Simulation summary

Q: What does MACE-MPA-0 (machine-learned potential) give for Al4 Mn2 Sc1 (I4/mmm, #139)?
A: The ΔEf is -0.34 eV per atom.

Q: What does RPA@r²SCAN give for Rh1 V2 (I4/mmm, #139)?
A: The ΔEf is -0.28 eV per atom.

Task: estimate the r²SCAN+rVV10+SOC result for H1 I1 Te1 Zr1 (R3m, #160).
Answer: ΔEf -1.06 eV per atom

Task: estimate the PBEsol result for Hg1 S1 Se1 Zn1 (P6_3mc, #186).
Answer: ΔEf -0.43 eV per atom

Task: estimate the PBEsol result for Hg2 Se1 Te3 Zn2 (P3m1, #156).
Answer: ΔEf -0.26 eV per atom

Q: What does PBEsol give for In5AlN4Sb2 (Pmm2)?
A: The ΔEf is 0.05 eV per atom.

Q: What does r²SCAN give for K1 La1 O6 Ru2 (P4/mmm, #123)?
A: The ΔEf is -1.99 eV per atom.

Task: estimate the PBEsol result for Al1 As6 In6 Sb1 (R3m, #160).
Answer: ΔEf -0.18 eV per atom